formula  symmetry  system  theory  calculated bandgap [eV]
HfTiS4  -  sheet  HSE06  1.26
Cu3AgO2  Cmce  -2% biaxial strain in the (001) plane  r2SCAN+D3(BJ)  0.64